compound	space group	case	method	result
V5Al2(1 0 0) surface	C2/m, #12	9.1 Å film	PBEsol	density of states within about 0.2 eV of the Fermi energy 0.965 states/eV per atom
BaPbIn4O8	P2/m	-	PBEsol	E_f -1.63 eV/atom
FrRbMnF6	F-43m, #216	-	HSE06	largest atomic spin magnetic moment 2.663 μB
VRu2Zn(1 1 0) surface	Fm-3m, #225	8.4 Å film	vdW-DF-cx	vacuum work function 4.90 eV